Calculated properties

Task: estimate the GGA-PBE result for Ti2FeKO6 in P4/mmm.
Answer: E_f -2.1 eV atom⁻¹

Task: estimate the HSE06 result for a freestanding sheet of GeCrTe3 (biaxially strained in plane by +3.2%).
Answer: max. atomic spin moment m_s 3.424 Bohr magnetons